Q: What does HSE give for the (010) surface of PtNi2Cu3 in Cm (7.8 Å film) (remark: doubtful: it includes the strain energy of another functional's geometry)?
A: The γ_surf is 0.96 J/m2.

Task: estimate the HSE12s result for a (100)-oriented surface of orthorhombic Au3KSn3 in Pmmn, No. 59 (7.0 Å thick) (remark: doubtful: the k-mesh, or the interpolation on it, may be too coarse).
Answer: average DOS within approximately ±0.2 eV of the Fermi level 0.299 states/eV per atom

Q: What does GGA-PBEsol give for cubic HfNi4Si4Ti3 in P-43m, No. 215?
A: The ρ_calc is 6.426 g/cm3, the average nearest-neighbor distance is 2.397 angstrom, the a is 5.571 angstrom, the average distance from Ti to its 4 nearest neighbors is 2.397 angstrom and the average distance from Hf to its 4 nearest neighbors is 2.461 angstrom.

Task: estimate the HISS result for a (010)-oriented surface of orthorhombic CoNi2Si5V in Imm2, No. 44 (7.6 Å thick) (remark: doubtful: it includes the strain energy of another functional's geometry).
Answer: γ_surf 1.94 J/m2

Q: What does r²SCAN give for a neutral Ge-on-Mn antisite (next to 3 Al, 2 Ge and 7 Mn) in orthorhombic AlGeMn4 in Pmc21, No. 26 (24 atoms per supercell)?
A: The average outward relaxation of the first-neighbor shell around the defect is 0.011 angstrom and the largest atomic shift in the host crystal is 0.241 angstrom.

Task: estimate the HSE result for tetragonal Ga5RhSc in P4/mmm, No. 123.
Answer: average DOS within approximately ±0.4 eV of the Fermi level 0.240 states/eV per atom

Q: What does HSE give for monoclinic AsCs2Ga2OP in Cm, No. 8 (remark: doubtful: it includes the strain energy of another functional's geometry)?
A: The E_mix (ref. Cs2Ga2As2O and Cs2Ga2P2O, both C2/m) is 3.155 meV/atom.

Task: estimate the DFT-LDA result for a (10-11) film of Ta2W3Mo2 (about 11 Å thick (on the ordered crystal's own axes), with Ti for the outermost Ta).
Answer: calculated energy band gap 0.00 eV

Q: What does B3LYP give for Ga4Al4As7Sb in Cm?
A: The calculated largest spacing between adjacent energy levels near the Fermi level is 1.397 eV and the calculated gap between the highest occupied and lowest unoccupied levels is 1.397 eV.

Task: estimate the HSE result for tetragonal Cl2F2RbSc in P4/mmm, No. 123.
Answer: calculated largest spacing between adjacent energy levels near the Fermi level 6.175 eV and calculated gap between the highest occupied and lowest unoccupied levels 6.175 eV

Task: estimate the MS0 result for Sb at the Te position (4-fold site) in hexagonal ClInK6Te4 in P63mc, No. 186 (substitution level 1/8) (remark: doubtful: it includes the strain energy of another functional's geometry).
Answer: ΔE_sub 2.32 eV

Task: estimate the PET-OMAD-S (machine-learned potential) result for hexagonal GePbPd6Sc in P-6, No. 174.
Answer: incompressibility 142 GPa